Calculated properties

[a learned potential, Reuss's bound at 300 K, on a structure that the potential relaxed and DFT didn't] Ni16Mg6As7 (Fm-3m, cubic): bulk modulus in the Reuss approximation at 300 K computed with a machine-learned force field = 134.4 GPa
[a learned potential, Reuss's bound at 300 K, on a structure that the potential relaxed and DFT didn't] In5Ni3Zn2Li5O15 (Imm2, orthorhombic): bulk modulus in the Reuss approximation at 300 K computed with a machine-learned force field = 137.5 GPa
[a learned potential, Reuss's bound at 300 K, on a structure that the potential relaxed and DFT didn't] Ir2SrO4 (Pnma, orthorhombic): bulk modulus in the Reuss approximation at 300 K computed with a machine-learned force field = 197.0 GPa
[a learned potential, Reuss's bound at 300 K, on a structure that the potential relaxed and DFT didn't] Pt4Cu3Sn (R-3m): bulk modulus in the Reuss approximation at 300 K computed with a machine-learned force field = 197.1 GPa